Computed values

Crystal; Space group; Case; Theory; Result
MgSiN2; R-3m; (11-20) surface, 5.7 Å film; PBEsol; ionisation energy 4.7 eV
orthorhombic CoCuSi2; Pmc2_1; -; PBEsol; ΔEf -0.3 eV atom⁻¹
tetragonal In2GaN3; I-4m2; -; PET-MAD-S 1.6 (machine-learned potential); mean atomic volume 14 Å^3/atom
cubic CsAlO2; Fd-3m; -; HSE06@PBE; "computed widest band gap in the vicinity of the Fermi level 5.957 eV; computed energy separation between the highest filled and lowest empty states 5.957 eV"